First-principles data

Q: What does PBEsol on r²SCAN+rVV10 geometries give for a substrate-free ZrO2 film 5 cation layers thick, cut parallel to the (001) plane of the tetragonal P42/nmc crystal (bare slab, Miller indices for a 3.6 × 3.6 × 5.2 Å cell) (remark: not checked against measurements)?
A: The γ_surf (mean of both faces) is 1.35 J m⁻², the relative energy with the bulk monoclinic (P21/c) phase set to zero is 513.4 meV per cation, the ΔE_bulk of the parent phase relative to the m-phase (P21/c) is 78.7 meV per cation and the abs(E_vac(top face) − E_vac(bottom face)) is 0.01 eV.